At the r²SCAN-D4//PBE0-D3(BJ) level, the gas-phase reaction MoCl5(CO) → MoCl5 + CO (remark: this method missed its lab check) shows a bond dissociation enthalpy at 298 K of 35.0 kJ/mol. According to r²SCAN on r²SCAN+rVV10 geometries, reacted H2O2 (split into OH (on Si) and CH4O (with CH3 from the slab, with no bond to the surface)) on amorphous SiO2 with 4.1 Si-CH3 per nm² (coverage 0.69 per nm²) (remark: one small patch, and a learned potential made the glass; other products may be lower) has a shift of the vacuum level by the adsorbate (relative to the adsorbate-free surface) of 0.21 eV.